{"formula": "monoclinic scandium niobium oxide ScNbO₄", "sg": "#15", "case": "(110) surface, 9.0 Å film", "xc": "MACE-MPA-0 (machine-learned potential)", "surface energy [J/m2]": 0.82}